{"compound": "cubic boron arsenide", "space_group": "F-43m", "system": "Fe_B defect, net charge +1 e", "method": "r²SCAN", "diagonal element of the isotropic on-site force-constant matrix of Fe [eV/Å²]": 21.3}
{"compound": "alpha-aluminium oxide", "space_group": "R-3c", "system": "Fe_Al defect, +2 charge state with 3 unpaired e⁻", "method": "r²SCAN", "on-site spring constant k_min of iron in the most compliant direction [eV/Å²]": 32.5, "on-site force constant of Fe along the intermediate principal axis [eV/Å²]": 35.5, "on-site force constant of Fe along the stiffest direction [eV/Å²]": 35.5}